First-principles data

We ran r2SCAN+SOC on Sc6GeTe5 in C2/m, no. 12 and found that its calculated band gap is 0.00 eV.

When Ba2SrMg in P4mm is calculated with BEEF-vdW, the calculated band gap is 0.00 eV.